Calculated properties

AsS2 in P63/mmc by DFT-LDA (remark: doubtful: it includes the strain energy of another functional's geometry) -> relative total energy (P21 phase taken as zero) 314.5 meV atom⁻¹
M-YTaO4 in C2/c by r²SCAN (remark: doubtful: it includes the strain energy of another functional's geometry) -> relative total energy (P21 phase taken as zero) -80.22 meV atom⁻¹